Computed values

When AlIn3N2PAs (space group P1) is calculated with HSE, the alloy formation enthalpy from the I-4 parent compounds In4N2PAs and Al4N2PAs is -5.215 meV per atom.